When TaAs (space group I41md) is calculated with DFT (r2SCAN), the V/N is 17.4 Å³ per atom. When HfTi2WN4 (space group P3m1) (at 4.5 GPa) is calculated with MACE-MPA-0 (machine-learned potential), the V/N is 10.0 Å³ per atom. We ran DFT (PBEsol) on CsKTe (space group F-43m) and found that its V/N is 51.3 Å³ per atom. We ran PET-OMAD-S+D3(BJ) (machine-learned potential) on trigonal Cd4S3Se (space group P3m1, No. 156) and found that its V/N is 24.8 Å³ per atom.